{"compound": "A-La₂O₃", "system": "Y-for-La substitution complexed with a La vacancy (Y(La)–V(La)), at the lowest point of the migration energy curve", "method": "HSE06 hybrid DFT", "remark": "a rival form or path lies close; not checked against measurements", "lowest principal value of the elastic dipole tensor for q = -3, E_F = E_VBM (positive = expansive) [eV]": 2.2, "intermediate principal value of the elastic dipole tensor (positive = expansive) for charge state -3, Fermi level at the VBM [eV]": 6.0, "elastic dipole tensor, max. principal value (q = -3, E_F at VBM, > 0 for expansion) [eV]": 7.4}
{"compound": "the aqueous oxidation of the Ge-Si bond of Ge(SiH3)(OH)2-SiH3 (a cluster model of SiGe) by HO2⁻", "system": "6 further explicit waters, etchant at 1 mol/L, multistep oxidation", "method": "ωB97M-V/SMD//B3LYP-D4", "remark": "this method missed its lab check", "Gibbs energy change ΔG for forming the prereaction complex from the separated reactants at 25 °C [kJ/mol]": 8.4, "activation free energy from the separated reactants to the first transition state (Si–O bond formation) at 25 °C [kJ/mol]": 20.0, "G(intermediate) − G(separated reactants) with the bond still intact at 25 °C [kJ/mol]": 4.7, "Gibbs energy of the second transition state relative to the separated reactants (Ge-O forms, Ge-Si breaks, O-O breaks and H transfer, 25 °C) [kJ/mol]": 13.9, "ΔG(separated reactants → product complex) at 25 °C [kJ/mol]": -455.8}
{"compound": "clean (001)-oriented C54 TiSi₂ surface", "system": "surface Ti atom (bonded to 8 Si, and to F of the adsorbate; level with the adsorbate-free surface's top heavy atom) beside intact adsorbed CHF3, adsorption density 0.64 nm⁻²", "method": "RPBE ΔSCF on r2SCAN+rVV10 geometries", "remark": "its lab check passed, but had no case like this; the thin slab distorts; the surface is metastable, as it has a lower form", "titanium 2p3/2 core-electron binding energy shift (ΔCEBE) from the same level in the substrate [eV]": 0.51}
{"compound": "gas-phase dissociative electron attachment e⁻ + InMe(NHtBu) → In(NHtBu)⁻ + CH3", "method": "B2GP-PLYP-D3(BJ)//ωB97X-D3(BJ)", "remark": "not checked against measurements", "thermodynamic energy threshold E_thr at 0 K [eV]": 0.63}
{"compound": "gas-phase dissociative electron attachment e⁻ + PGMEA → CH3OCH2CH(O)CH3 + CH3CO⁻", "system": "parent molecule: 1-methoxy-2-propyl acetate", "method": "PBE0-D3(BJ)//ωB97X-D3(BJ)", "remark": "not checked against measurements", "thermodynamic energy threshold E_thr at 0 K [eV]": 3.87}
{"compound": "isolated neutral Zn–Cd diatomic system", "system": "ΔE = E_pair − ΣE_atom, lowest electronic state identified", "method": "scalar-relativistic PBE0", "remark": "not checked against measurements", "interaction energy at a separation of 1.4 Å [eV]": 28.86, "interaction energy at a separation of 1.5 Å [eV]": 19.14, "interaction energy at a separation of 1.6 Å [eV]": 12.80, "interaction energy at a separation of 1.8 Å [eV]": 5.865, "interaction energy at a separation of 2 Å [eV]": 2.740, "interaction energy at a separation of 2.2 Å [eV]": 1.278}
{"compound": "reaction Ru(C6H6)(chd)* → Ru(C6H6)* + chd* on Ru(0001) precovered with 10.1 H per nm²", "system": "1.59 nm² cell, chd: 1,3-cyclohexadiene", "method": "harmonic transition-state theory on r2SCAN+rVV10//rev-vdW-DF2", "remark": "the same calculation in rev-vdW-DF2 missed its lab check on clean surfaces' barriers; the search may have missed a lower arrangement of the layer; only an estimate, as no saddle converged; may be too fast, as any rise to the separated fragments isn't counted", "lg(k_fwd/s⁻¹) at 200 °C": -45.9, "lg(k_fwd/s⁻¹) at 300 °C": -35.4, "lg(k_fwd/s⁻¹) at 400 °C": -28.0, "log10 of the probability of reaction per impinging gas molecule at 300 °C, provided the layer does not block it": -37.0}
{"compound": "adsorbate-free Si(001)-2×1 with SB steps in the rebonded configuration", "system": "reaction Si2H6(g) → Si2H5* + H* (dissociative adsorption) at the two atoms of the upper terrace's last dimer (bare Si and bare Si), surface cell area 4.73 nm²", "method": "transition-state theory on HSE06-D3(BJ)//r2SCAN+rVV10", "remark": "r2SCAN+rVV10 missed its lab check on barriers; the steps were kept buckled, though a level form with spins is lower in some methods", "log10 of the number of barrier crossings per second per free site from the gas at 1 Torr, 400 °C": 4.6, "log10 of the number of barrier crossings per second per free site from the gas at 1 Torr, 600 °C": 4.0, "log10 of the number of barrier crossings per second per free site from the gas at 1 Torr, 800 °C": 3.6, "log10 of the number of barrier crossings per second per free site from the gas at 1 Torr, 1000 °C": 3.4, "log10 k (s⁻¹) for barrier crossing from the adsorbed state, 400 °C": 9.2, "log10 k (s⁻¹) for barrier crossing from the adsorbed state, 600 °C": 9.8}